{"compound": "hydroxylated monoclinic HfO2(-111), with 2.3 terminal OH and 2.3 bridging OH per nm²", "system": "reaction O-H* + Ru(EtCp)2 → O-Ru(EtCp)* + EtCpH (Ru(EtCp)2 = bis(ethylcyclopentadienyl)ruthenium) at a full inhibitor layer of aniline (bound by aniline + OH* → C6H6N* + H2O; 4.6 per nm²), less one molecule per cell,, 1.31 nm² cell, gas at 10 Pa", "method": "transition-state theory on rev-vdW-DF2//r2SCAN+rVV10", "remark": "not checked against measurements; from a constrained structure, not a true saddle; the final products' energy is unknown; with estimated vibrations", "log10 of the site-normalized net reaction rate in s⁻¹ at 150 °C, with competing channels neglected": -69.6, "log10 of the site-normalized net reaction rate in s⁻¹ at 250 °C, with competing channels neglected": -56.5, "log10 of the site-normalized net reaction rate in s⁻¹ at 350 °C, with competing channels neglected": -47.6}